formula; symmetry; case; functional; remark; defect formation energy [eV]
Ti4Ni2P3; Amm2; neutral Ti monovacancy (site 2 of 3), 36-atom cell, from the pure elements; r2SCAN; -; 2.07
BaPd2Ge; P63/mmc; neutral Pd monovacancy, 32-atom cell, from the pure elements; PET-OMat-S (machine-learned potential); -; 0.93
In4GaAs4Sb; Cm; neutral As vacancy (site 1 of 4), 30-atom cell, from the pure elements; r²SCAN+SOC; doubtful: it includes the strain energy of another functional's geometry; 2.79
CoAl3; P-1; neutral Al monovacancy (site 5 of 7), 32-atom cell, Co-rich; LDA; doubtful: it includes the strain energy of another functional's geometry; 0.99
H3OBr; -; neutral Br monovacancy in a sheet, 35-atom cell, from the pure elements; PBEsol; -; 3.97
La3PSe2; C2/m; neutral Se antisite on the P site, 36-atom cell, from the pure elements; r2SCAN; -; -0.56
Ga4P3As; R3m; neutral Ga monovacancy (site 5 of 8), 48-atom cell, from the pure elements; r2SCAN; -; 4.78
BaAu2In; R-3m; neutral interstitial In, 32-atom cell, from the pure elements; vdW-DF-cx; doubtful: it includes the strain energy of another functional's geometry; 0.04
Mg2ScTi3S8; R-3m; neutral Sc-on-Ti antisite, 28-atom cell, from the pure elements; PET-OMat-S (machine-learned potential); -; -1.44
Pd2AuSn4; R-3m; neutral Au antisite on the Pd site, 28-atom cell, from the pure elements; PET-MAD-S 1.6 (machine-learned potential); -; 0.78
MgCd2HgS4; Pm; neutral Mg monovacancy, 32-atom cell, from the pure elements; r²SCAN+SOC; doubtful: it includes the strain energy of another functional's geometry; 6.22
HgSnSe; Cmme; neutral Sn vacancy, 24-atom cell, from the pure elements; TM; doubtful: it includes the strain energy of another functional's geometry; 1.14